Calculated properties

HSE06 run on LaYIrGa, thin (010)-oriented layer, about 10 Å thick, orientation given in the ordered crystal's axes, with indium in place of the outermost gallium finished: work function = 2.93 eV
MS0 run on Nb4W3Mo4, (110) film, about 9 Å thick (on the ordered crystal's own axes), with Ta for the outermost W finished: work function = 4.20 eV
PBEsol run on Ba₂Rh [P3̄m1], (112̄0) facet, t_film = 6.6 Å finished: work function = 2.27 eV
HSE06 run on CuAu₅Sn₄, thin (110)-oriented layer, thickness ≈ 12 Å, Si substituted for the outermost Sn finished: work function = 4.52 eV